RPBE run on single adsorbed tungsten atom on (111)-oriented aluminum strained 3% in biaxial tension (remark: not checked against measurements; functionals disagree on its spin) finished: lowest-barrier direction's hop activation energy = 0.683 eV, E_exch, barrier for swapping with a top-layer atom = 0.230 eV
RPBE run on one Rh atom adsorbed on two epitaxial Rh monolayers constrained to the in-plane lattice of their Cu(111) substrate (remark: not checked against measurements; the adatom is partly embedded, or the surface buckles under it; probably depends on the cell's size; the added element's arrangement is assumed) finished: lowest-barrier direction's hop activation energy = 0.117 eV, adatom migration barrier for hopping in the second most favorable direction = 0.117 eV
RPBE run on a single Ti adatom on Au(111) under 1.5% of biaxial tension (remark: not checked against measurements) finished: lowest-barrier direction's hop activation energy = 0.071 eV, E_exch, barrier for swapping with a top-layer atom = 0.075 eV
r2SCAN+rVV10 run on lone S ad-atom on Pt(100) (remark: this method missed its lab check on barriers) finished: lowest-barrier direction's hop activation energy = 0.933 eV